First-principles data

formula & symmetry & method & me* [m0] \\
\hline
Bi1 Br1 Ca1 S2 & C2/m & rev-vdW-DF2 & 0.38 \\
Ag1 Li2 Na1 S4 Sr2 & Cm & BEEF-vdW & 0.29 \\
AgRbK2OI2 & I4mm & r2SCAN & 0.39 \\
sodium gold copper selenide (Na₂AuCuSe₂) & C2/m & r2SCAN+D3(BJ)-ATM & 0.31 \\
rubidium potassium calcium hydride (RbKCaH₄) & I4mm & HSE06 & 0.78 \\
Sn3ZrSe8 & P-3m1 & PBEsol & 0.44 \\
Al2 As1 O8 Sb1 & Cmmm & r2SCAN & 0.32 \\
Al5 As2 P2 Sb1 & Imm2 & r2SCAN & 0.36 \\